Calculated properties

compound & space group & case & method & remark & result \\
\hline
PbI2 (plumbous iodide) & R3m, #160 & - & G₀W₀@r2SCAN, before the exciton & - & theoretical G0W0 band gap without excitonic effects 3.47 eV \\
alpha-thorium dicarbide(110) slab & - & - & r²SCAN & - & E_surf 1.55 J m-2 \\
SiHFClI & - & - & our DFT code (PBE-D3) & - & lattice binding energy 48.3 kJ mol⁻¹; volume per mole 75.1 cm³/mol; ρ_calc 2.80 g/cc \\
S2TeY2 & Immm, #71 & - & r²SCAN & - & mean atomic volume 30.3 A^3/atom \\
strontium silver germanide SrAgGe & P6_3/mmc, #194 & (10-12)-oriented surface & PBE & - & E_surf 0.61 J m-2 \\
thorium gold silicide Th2AuSi3 & Imm2, #44 & - & r2SCAN+rVV10 & - & total magnetic moment per atom 0.00 μB/atom \\
Ca-Cu-Be compound CaCu2Be3 & P6/mmm, #191 & - & PBEsol & - & crystal density 4.22 g/cc; density of states at the Fermi level 0.46 per eV per atom \\
lutetium hafnium hydride LuHfH4 & P4/mmm, #123 & - & r2SCAN+rVV10 & - & mean atomic volume 9.3 A^3/atom \\
I2NbSe2 & P-1, #2 & - & HSE06+D3 & - & formation enthalpy -0.66 eV/atom \\
Fe-Co-Al compound Fe2Co3Al5 & R-3m, #166 & - & r²SCAN & - & crystal density 6.17 g/cc; energy above the lowest-energy combination of other phases 39 meV atom⁻¹; E_coh per atom 4.53 eV/atom; density of states at the Fermi level 0.36 per eV per atom \\
sodium thallium iodide Na3TlI4 & Cmcm, #63 & - & r2SCAN+rVV10 & - & total magnetic moment per atom 0.00 μB/atom \\
2H-SiC layer (8 µm, 3e16 cm⁻³ doping) & - & - & VASP (PBE) & an upper limit & log10 tunneling leakage at breakdown -20 A/cm² \\
Cr³⁺-doped Cs2KGaF6 at 1 GPa & - & - & embedded-cluster CASCI(3,5) on r2SCAN orbitals & - & ²E excitation energy 1.971 eV; Stokes shift energy of the ⁴T_2 level 0.338 eV; luminescence energy 1.425 eV \\
Ge with 50% Si, doped with 10^18.7 cm⁻³ Ga, grown at 450 °C & - & - & VASP (PBEsol with hybrid band edges) & an upper limit & base-10 logarithm of the compensating charge per cubic centimeter 12 \\
Mg-Pd compound Mg3Pd5 & Pbam, #55 & (010)-oriented surface & r²SCAN & - & E_surf 1.50 J m-2 \\
LaPoI & P21/c & - & HSE06 & - & theoretical energy band gap 2.17 eV \\